Simulation summary

compound, symmetry, theory, result
Pd₃Cu₅, "Cmmm, orthorhombic", r²SCAN, Im ε_inter at ħω = 3 eV 10; Im ε_inter at ħω = 5 eV 6.0
Zn₂CrTa₂O₈, "P-1, triclinic", r2SCAN+U, average partial charge on zinc by Bader partitioning 1.36 e; average partial charge on chromium by Bader partitioning 1.58 e; average partial charge on tantalum by Bader partitioning 2.98 e; average partial charge on oxygen by Bader partitioning -1.28 e
Li₂LaGdF₈, "I-4, tetragonal", r²SCAN, separation between the lowest conduction band and the next one of the same spin 0.01 eV; energy of the opposite-spin conduction band minimum above the CBM 0.83 eV; effective mass of holes 26 m₀; valence band DOS mass 17 m₀; VB effective density of states at 300 K 1.8e+21 cm⁻³; separation of the two highest valence bands in the VBM spin channel 0.00 eV
CrFeRh₄Ga₂, "P4/mmm, tetragonal", r²SCAN, EFG tensor eigenvalue Vzz for Rh 1.19 ×10²¹ V/m²; electric field gradient asymmetry η at the rhodium nucleus 0.23
La₅Zn₅Ga₂, "C2/m, monoclinic", r²SCAN, energy width ΔE of the hyperbolic window 0.00 eV; mean imaginary dielectric constant ε₂ due to interband transitions at wavelengths of 800 to 2500 nm 39
KNaMoBr₆, "P-31c, trigonal", r2SCAN+U+rVV10, EFG tensor eigenvalue Vzz for Br 27.4 ×10²¹ V/m²; electric field gradient asymmetry η at the bromine nucleus 0.27; magnitude of the Br quadrupole coupling constant 204 MHz; position of the highest-frequency peak in the bromine NQR spectrum 103 MHz
V₂MoB₄, "Immm, orthorhombic", r²SCAN, magnitude of the Mo quadrupole coupling constant 2.45 MHz; position of the highest-frequency peak in the molybdenum NQR spectrum 0.702 MHz
ScPd₄Ga, "C2/m, monoclinic", r²SCAN, DOS at EF 0.34 per eV per atom